Computed values

RbAgMnO3 in Pna21 was studied in DFT-r2SCAN, where its largest spin moment on one atom equals 2.910 μB.